DFT results

## SrZn2 [P63/mmc], (10-10) surface, 10.0 Å film
SOGGA results
remark: doubtful: it includes the strain energy of another functional's geometry
surface energy per unit area: 0.66 J m⁻²

## HfZrO2 [P321]
SCAN results
remark: doubtful: it includes the strain energy of another functional's geometry
E_form: -2.93 eV per atom

## cubic Ra2Sn [Fm-3m, No. 225], (111) face, 19.6-Å-thick slab
r2SCAN+SOC results
surface energy per unit area: 0.30 J m⁻²

## trigonal Pu2TaRh9 [P-3m1, No. 164], (0001) face, 6.8-Å-thick slab
DFT-LDA results
mean density of states in a window of roughly ±0.2 eV centred on E_F: 2.750 states/eV per atom

## rhombohedral Hf3SSe2Te3 [R3, No. 146], 2D form, 2-layer stack
DFT-LDA results
mean density of states in a window of roughly ±0.2 eV centred on E_F: 0.229 states/eV per atom

## orthorhombic Ni5Ag3 [Cmmm, No. 65]
vdW-DF-C09 results
mean density of states in a window of roughly ±0.4 eV centred on E_F: 1.492 states/eV per atom
spin polarization near the Fermi level: -46.66 %
highest spin moment of any atom: 0.475 μB

## rhombohedral Sc4Pt2PdCu [R-3m, No. 166]
HSE12s results
mean density of states in a window of roughly ±0.4 eV centred on E_F: 0.480 states/eV per atom

## tetragonal Zr2N2O [I4/mmm, No. 139], (100) face, 8.0-Å-thick slab
HISS results
remark: doubtful: it includes the strain energy of another functional's geometry
surface energy per unit area: 1.18 J m⁻²